Density: calculated and measured

NASICON-type NaZr2(PO4)3
- calculated, r²SCAN+rVV10: 3.2 g/cm³
- calculated, r²SCAN: 3.17 g/cm³
- experiment: 3.22 g/cm³ (single crystal, X-ray density, X-ray diffraction)
- experiment: 3.2 g/cm³ (ceramic, X-ray density, XRD Rietveld refinement)
- experiment: 3.21 g/cm³ (single crystal, directly measured density)

scheelite-type NaIO4
- calculated, GGA-PBE: 3.943 g/cm³
- calculated, HSE: 4.1 g/cm³
- calculated, rev-vdW-DF2: 4.2 g/cm³
- calculated, r²SCAN: 4.25 g/cm³
- calculated, GGA-PBEsol: 4.249 g/cm³
- calculated, r²SCAN+rVV10: 4.38 g/cm³
- experiment: 4.174 g/cm³ (scheelite type, single crystal, X-ray density, X-ray diffraction)
- experiment: 4.17 g/cm³
- experiment: 4.12 g/cm³ (tetragonal, single crystal)

RbCu4S3 (P4/mmm)
- calculated, GGA-PBE: 4.851 g/cm³
- calculated, GGA-PBEsol: 5.222 g/cm³
- calculated, r²SCAN: 5.04 g/cm³
- experiment: 4.975 g/cm³ (tetragonal, X-ray density)

H2O2 (P41212)
- calculated, r²SCAN+rVV10: 1.94 g/cm³
- calculated, HSE: 1.6 g/cm³
- calculated, r²SCAN+D4: 1.9 g/cm³
- calculated, r²SCAN+D3(BJ): 1.951 g/cm³
- experiment: 1.6436 g/cm³ (solid, 267 K)
- experiment: 1.71 g/cm³ (solid)
- experiment: 1.6434 g/cm³ (solid, 268.7 K)